Calculated properties

Crystal, Space group, System, Theory, Remark, Result
tetragonal IrO₂ (iridium oxide), "P4₂/mnm, #136", interstitial magnesium (Mgᵢ) diffusion, RPBE on r²SCAN geometries, not checked against measurements; a structure wasn't relaxed in its final electronic state; too small to resolve in some methods, energy barrier for migration parallel to [001] 0.02 eV; E_m (3D) 1.90 eV
MoP, P-6m2, "Ir migration by the vacancy mechanism, on P's site, paired with a vacancy of P", DFT (r2SCAN), not checked against measurements; an upper bound; activation energies built on it missed their lab check, "barrier to migration parallel to the (001) plane 1.92 eV; E_m (3D), upper bound 3.33 eV; highest saddle-point energy for solute jumps, relative to the most stable solute–vacancy pair 1.21 eV"
hexagonal NbB₂ (niobium boride), "P6/mmm, #191", interstitial vanadium diffusion, PBEsol on r²SCAN geometries, not checked against measurements, "barrier to migration parallel to the (001) plane 1.21 eV; E_m (3D) 1.99 eV; solution energy at the highest saddle point, relative to bulk V 9.36 eV; energy of the true interstitial relative to the lowest-energy configuration, in which it occupies a host site 0.86 eV; diffusion barrier between interstitial sites, excluding paths that rest on a host atom's site 0.36 eV"
cubic W, "Pm3̄n, #223", "zinc diffusion via vacancies, on W's site, paired with a vacancy of W", DFT (r2SCAN), not checked against measurements, "E_m (3D) 3.07 eV; highest saddle-point energy for solute jumps, relative to the most stable solute–vacancy pair 1.50 eV; E_b(solute–vacancy), with E_b > 0 for attraction 0.22 eV"
NbC, Fm-3m, "Sn migration by the vacancy mechanism, on Nb's site, paired with a vacancy of Nb", optB86b-vdW on r²SCAN geometries, not checked against measurements; an upper bound; activation energies built on it missed their lab check, "E_m (3D) 4.85 eV; highest saddle-point energy for solute jumps, relative to the most stable solute–vacancy pair 1.77 eV"
diffusion of the Al self-interstitial along the (01-12) twin boundary in corundum Al2O3, -, charge +3, hybrid DFT (HSE06), the same calculation in r2SCAN missed its lab check; no finite-size charge correction, "migration activation energy E_a,m parallel to [21̄1̄0] 2.77 eV; migration activation energy E_a,m parallel to [011̄1̄] 2.19 eV; minimum migration barrier over directions, relative to the bulk value 0.80 eV"
RhAl, Pm-3m, "Pt migration by the vacancy mechanism, on Al's site, paired with a vacancy of Al", PBEsol on r²SCAN geometries, not checked against measurements; an upper bound; activation energies built on it missed their lab check, "E_m (3D) 2.52 eV; highest saddle-point energy for solute jumps, relative to the most stable solute–vacancy pair 1.47 eV"
hexagonal TaN (tantalum nitride), "P6̄2m, #189", interstitial lithium (Liᵢ) diffusion, PBEsol on r²SCAN geometries, not checked against measurements, energy barrier for migration parallel to [001] 1.04 eV; E_m (3D) 2.29 eV
cubic IrAl intermetallic, "Pm3̄m, #221", "osmium diffusion via vacancies, starting from Os on Al's site and a vacancy of Al, whose lowest pair has Os moved to Ir's site", PBEsol on r²SCAN geometries, not checked against measurements; an upper bound; activation energies built on it missed their lab check, "E_m (3D) 2.27 eV; highest saddle-point energy for solute jumps, relative to the most stable solute–vacancy pair 1.91 eV"
hexagonal MoC (molybdenum carbide), "P6̄m2, #187", "palladium diffusion via vacancies, on C's site, paired with a vacancy of C", PBEsol on r²SCAN geometries, not checked against measurements; an upper bound; activation energies built on it missed their lab check, "barrier to migration parallel to the (001) plane 2.83 eV; E_m (3D), upper bound 4.57 eV; highest saddle-point energy for solute jumps, relative to the most stable solute–vacancy pair 1.42 eV"
hexagonal Ti₃SiC₂, "P6₃/mmc, #194", "osmium diffusion via vacancies, on Si's site, paired with a vacancy of Si", DFT (r2SCAN), not checked against measurements; activation energies built on it missed their lab check, "barrier to migration parallel to the (001) plane 0.83 eV; highest saddle-point energy for solute jumps, relative to the most stable solute–vacancy pair 0.83 eV"
diffusion of the pair of substitutional B and a vacancy on Si sites along the Σ5 (310)[001] symmetric tilt grain boundary in fluorite NiSi2, -, -, RPBE, not checked against measurements; a path might leave an antisite behind; a lower path may exist, "migration activation energy E_a,m parallel to [13̄0] 1.53 eV"